compound	space group	method	log moment slope with log volume	hydrostatic bulk modulus [GPa]
MoCrIr₂	Pmm2	DFT-r2SCAN	1.70	280
VCo₂Ir	P4/mmm	DFT-r2SCAN	3.12	227
Fe3AlGe	R-3m	DFT-r2SCAN	0.85	121
Y₃TiFe₈	R3m	DFT-r2SCAN	0.82	111
Fe₁₄GaGe	Cmmm	DFT-r2SCAN	0.63	163
CeMnNi4	F-43m	DFT-r2SCAN	0.81	146
EuAuIn	Pnma	DFT-r2SCAN	0.04	62.6
Hf₃Fe₂Pd	P4/mmm	DFT-r2SCAN	2.31	152
HfMnAs₂	P3̄m1	DFT-r2SCAN	0.56	91.0
MgIrO₄	Pnc2	DFT-r2SCAN	0.90	160
Ta2MnCo9	P4/mmm	DFT-r2SCAN	0.85	192
La₇Pt₂Au₂	Imm2	DFT-r2SCAN	2.57	47.7